wurtzite GaN, nearest-neighbor V_N–Ca_Ga pair, charge +1, spin 1/2, about Cs symmetry, nucleus: Ga with 4 N at 1.92 to 1.98 Å, 3.02 Å from the atom with the most spin, mean of 2 alike
functional: PBEsol on HSE06 geometries
remark: rough, as it's sensitive to the k-mesh; the isotropic part lacks core polarization
isotropic ⁶⁹Ga hyperfine coupling a: 31.9 MHz
axial ⁶⁹Ga hyperfine coupling b (A∥ = a + 2b): 1.96 MHz